Computed values

We ran r2SCAN+rVV10 on ZrO2 in space group Pca2₁ (No. 29) ((001) film, +3% biaxial strain, homogeneous switching with exchange of the polar and spacer layers) and found that its mean displacement of the anion sublattice relative to the cation sublattice is 0.486 Å and its effective charge of an anion over its travel is -1.83 e.

When the gas-phase ion-pair formation e⁻ + SiBr(OMe) → SiBr⁺ + OCH3⁻ + e⁻ is calculated with r2SCAN-D4//ωB97X-D3(BJ) (remark: not checked against measurements), the thermodynamic threshold energy at 0 K is 10.53 eV.

When the As interstitial in Si-I (ground-state structure at each charge state q) is calculated with hybrid DFT (HSE06), the charge-state +1 relaxation volume, Fermi level pinned to the valence band edge is 22.9 Å3, the relaxation volume (charge state +1, electron reservoir at the CBM) is 20.1 Å3, the min. slope of formation energy vs. (001) biaxial tensile strain across orientational variants of the defect, q = +1, EF = VBM is -237 meV/%, the upper bound over defect orientations of the formation energy change per unit tensile biaxial strain in the (001) plane, charge +1, Fermi level at VBM is -56 meV/%, the rate of change of the formation energy with uniaxial-stress tensile strain along [110], q = +1, Fermi energy at the valence band edge, lowest value over orientations is -120 meV/% and the formation energy change per unit tensile strain under [110] uniaxial stress, highest value over orientations, q = +1, EF at the valence band maximum is -23 meV/%.

When orthorhombic SrCd2 in Imma, #74 (r2SCAN-optimized geometry with lattice parameters a < b < c) is calculated with DFT (r2SCAN), the ballistic conductance per unit area across the (111) plane is 0.373 ×10¹⁵ S/m².